compound; symmetry; system; functional; remark; result
Nb5Pd; Cmmm; (010)-plane biaxial strain: +2%, cell clamped out of plane; HSE06; -; lowest ω_opt(Γ) (< 0 if imaginary) 90.85 cm-1
Nb2Fe3Sn2; R3m; -; MACE-MPA-0 (machine-learned potential); without LO-TO splitting; highest-frequency Γ mode without LO–TO splitting 246 cm-1
In2Al5P7; R3m; -; PBEsol; without LO-TO splitting; highest-frequency Γ mode without LO–TO splitting 470 cm-1
CdLaYAl; F-43m; -; PBEsol; -; V/N 26.0 Å^3/atom